{"formula": "clean Ru(0001)", "case": "reaction HfCl4 → HfCl3* + Cl* at a full inhibitor layer of trimethylamine (bound by NMe3 → C3H8N* + ½ H2; 3.2 per nm²), less one molecule per cell,, cell footprint 1.57 nm²", "xc": "r²SCAN+rVV10", "remark": "not checked against measurements", "E_TS − E(separated reactants) [eV]": -2.11, "activation energy from the adsorbed state [eV]": 0.37, "E_TS(inhibited) − E_TS(uninhibited), each at its best site [eV]": 0.70, "ΔE_r for forming the adsorbed products from the non-interacting reactants [eV]": -2.36}
{"formula": "gas-phase reaction InCl2(OPh) → InCl2 + OPh", "xc": "r²SCAN-D4//PBE0-D3(BJ)", "remark": "not checked against measurements", "BDE at 298 K [kJ mol⁻¹]": 198.3}
{"formula": "non-crystalline HfO₂ with 6.7 surface OH groups per square nanometer", "case": "reaction MoO2Cl2 → MoO2Cl* + Cl* at a full inhibitor layer of ethanol (bound by EtOH + OH* → C2H5O* + H2O; 5.9 per nm²), cell footprint 1.19 nm²", "xc": "r²SCAN+rVV10", "remark": "one patch of a glass that a learned potential made", "d(Mo–O) of the reacting pair at the TS [Å]": 1.82, "d(Cl–Hf) of the reacting pair at the TS [Å]": 2.83, "d(Mo–Cl) of the reacting pair at the TS [Å]": 2.98, "d(O–Hf) of the reacting pair at the TS [Å]": 2.71}
{"formula": "Ca/Hf co-substituted wurtzite AlN with cation-site fractions of 8.33% Ca and 8.33% Hf", "case": "(0001)-oriented film at -1% biaxial strain, single Al₄₀Ca₄Hf₄N₄₈ special quasirandom structure", "xc": "r²SCAN+rVV10", "remark": "not checked against measurements", "open-circuit longitudinal sound velocity along the c axis [km/s]": 9.07}
{"formula": "CF3 adsorbed on bare cubic TaN(100), distorted", "case": "coverage 0.65 per nm², intact", "xc": "r²SCAN+rVV10", "remark": "this method missed its lab check; the thin slab distorts; the surface is metastable, as it has a lower form; at best metastable, as a reacted form is lower in r2SCAN+rVV10; a bond of the surface opens", "E_slab+ads − E_slab − E_ads,free [eV]": -2.57}
{"formula": "gas-phase reaction NbF4(NHtBu) → NbF4 + NHtBu", "xc": "ωB97M-V//PBE0-D3(BJ) in PySCF", "remark": "not checked against measurements", "BDE at 298 K [kJ mol⁻¹]": 319.5}
{"formula": "the reaction CH3NCH2* → CH3NCH* + H* on Si-terminated IrSi(011) (axes b < a < c)", "xc": "harmonic transition-state theory on r²SCAN+rVV10//rev-vdW-DF2", "remark": "the same calculation in rev-vdW-DF2 missed its lab check on barriers", "lg(k_fwd/s⁻¹) at 200 °C": 9.9, "lg(k_fwd/s⁻¹) at 300 °C": 10.4, "lg(k_fwd/s⁻¹) at 400 °C": 10.8, "log10 of the backward rate constant in site⁻¹ s⁻¹ at 300 °C and unit coverages": 6.1, "log10 γ at 300 °C, γ = reaction probability per gas-surface collision": 0.0}
{"formula": "amorphous multicomponent oxide with In, Ga and Zn cations in a mole ratio of 2:2:1", "case": "Ga atom (neighbours O at 1.80, 1.83, 1.87 and 1.93 Å; nearest metal Ga at 3.05 Å; 2.4 Å from the defect) at interstitial H (charge +1; as a hydroxyl; nearest metals Ga at 2.4 Å, Zn at 2.6 Å, In at 2.7 Å, Ga at 2.8 Å and In at 2.9 Å)", "xc": "LAK on r²SCAN geometries", "remark": "such values missed their lab check; a learned potential made the glass; the sign means little, as η is near 1", "⁷¹Ga quadrupole coupling constant (C_Q) [MHz]": 20.3, "EFG asymmetry parameter η": 0.91}
{"formula": "AbC BaC structure of the antiparallel (AP) bilayer with PtSe₂ above HfSe₂", "case": "stacking notation starts at the bottom, capitals mark anions, common in-plane lattice imposed on the layers", "xc": "LDA", "remark": "not checked against measurements", "E_tot − E_tot(AbC AcB stacking) [meV per unit cell]": 23.99, "vdW gap d_vdW (atomic plane to atomic plane) [Å]": 2.929, "potential step ΔV (upper minus lower vacuum) [mV]": -231.6, "interlayer shear mode (SM) frequency for rigid layers [cm-1]": 11.7, "interlayer breathing mode of rigid layers [cm-1]": 26.3}
{"formula": "N₂_i molecule in a-In-Ga-Zn-O at an In:Ga:Zn atomic ratio of 4:2:3", "case": "cavity-adjacent position occupied in the 0 charge state by molecular N₂, both N atoms uncoordinated by metal, ε_F at the CBM, chemical potential taken from N₂ gas", "xc": "r²SCAN", "remark": "a learned potential made the glass; not checked against measurements; without dispersion; one site in one model", "formation energy of the defect in the 0 charge state [eV]": 1.42}
{"formula": "C vacancy near the interface of SiO2 on 4H-SiC(1-100)", "case": "site coordinated to 4 Si in the 4H-SiC layer, at a distance of 5.6 Å from interface 1", "xc": "HSE06", "remark": "one site in one model", "net spin moment, q = +2 [Bohr magnetons]": 0.00, "minimum silicon–silicon separation across the vacancy in the +2 charge state [Å]": 3.15}
{"formula": "gas-phase reaction AlH2(OEt) → AlH(OEt) + H", "xc": "a collision-limit estimate on ωB97M-V//PBE0-D3(BJ)", "remark": "not checked against measurements", "log10 of an upper bound on the high-pressure rate constant in s⁻¹ at 200 °C": -23.0, "log10 of an upper bound on the high-pressure rate constant in s⁻¹ at 300 °C": -16.1, "log10 of an upper bound on the high-pressure rate constant in s⁻¹ at 400 °C": -11.2}